[HSE06 on r²SCAN geometries] a-InGaZnO4 obtained at a quenching rate of 270 K ps⁻¹, O atom (bonded to 1 In, 1 Ga and 1 Zn; 3.30 Å from the defect) at an O vacancy holding two H (charge +2; as one H on metal and a hydroxyl; the missing O was bonded to 1 In, 1 Ga and 2 Zn; nearest metals Ga at 1.8 Å, In at 2.1 Å, Zn at 2.4 Å, Zn at 2.5 Å and In at 3.5 Å) (remark: such values missed their lab check; a learned potential made the glass): ¹⁷O NMR quadrupolar coupling parameter C_Q = 5.98 MHz